Simulation summary

tetragonal CoNi₅ [P4/mmm, tetragonal] | r²SCAN+rVV10 | average DOS within approximately ±0.2 eV of the Fermi level: 1.062 states/eV per atom | near-EF spin polarization: -75.60 % | maximum local spin moment: 1.985 Bohr magnetons
tetragonal silver tetraiodozincate [P4̄2m, tetragonal] | optB88-vdW | volume: 36.9 Å³/atom
monoclinic Ca₂LaTaO₆ [C2/m, monoclinic] | DFT (r2SCAN) | a-axis length: 9.951 Å | unit-cell parameter b: 5.896 Å | c-axis length: 5.799 Å | mass density: 5.764 g/cm³ | average nearest-neighbour interatomic distance: 2.102 Å | conventional unit cell angle β: 122.9 degrees
tetragonal magnesium boron nitride [P4/mmm, tetragonal], at 15 GPa | DFT (r2SCAN) | a-axis length: 2.977 Å | c-axis length: 7.604 Å | mass density: 3.098 g/cm³ | average nearest-neighbour interatomic distance: 1.711 Å | shortest Mg–X distance (X in the first shell): 1.964 Å | distance from magnesium to the furthest atom in its first coordination sphere: 2.166 Å [observed: Mg3BN3 (tetragonal, high-pressure phase): density 2.8 g/cm³ (calculated from lattice parameters)]
tetragonal Y₃AuZn₂ [P4/mmm, tetragonal] | DFT (r2SCAN) | phonon-limited basal-plane resistivity at 300 K: 40.08 micro-ohm cm | phonon resistivity ρph parallel to c at T = 300 K: 60.74 micro-ohm cm | electron-phonon coupling parameter: 0.490 | mean free path of electrons at 300 K: 3.508 nm
tetragonal LuScCu₂O₂S₂ [P4mm, tetragonal] | DFT (PBEsol) | direction-averaged hole mass mh (harmonic mean): 0.697 m_0 | C11: 214.2 GPa | C12: 70.89 GPa | C13: 68.51 GPa | C33: 138.7 GPa
orthorhombic GeSi₄C [Imm2, orthorhombic] | DFT (r2SCAN) | E_f: 0.29 eV per atom
monoclinic Ti₂NbV₂Fe [C2/m, monoclinic], -4.5% biaxial strain in the (100) plane | r²SCAN+rVV10 | volume: 14.2 Å³/atom
tetragonal NbAu [P4/mmm, tetragonal] | HISS | compression modulus: 201 GPa
hexagonal Mo₂RhC [P6₃/mmc, hexagonal] | hybrid DFT (HSE06) (remark: doubtful: it includes the strain energy of another functional's geometry) | E_f: -0.06 eV per atom
Sr2PdH4 [I4/mmm], on the lattice of Ca2PdH4 | DFT (r2SCAN) | wavenumber of the lowest-lying optical phonon at the Brillouin zone centre (negative if imaginary): 116.1 cm^-1
TiTaNb2 [Pmmm], on the lattice of TiTaW2 | r²SCAN+SOC | average DOS within approximately ±0.2 eV of the Fermi level: 1.411 states/eV per atom | average Fermi velocity: 4.368 10⁵ m/s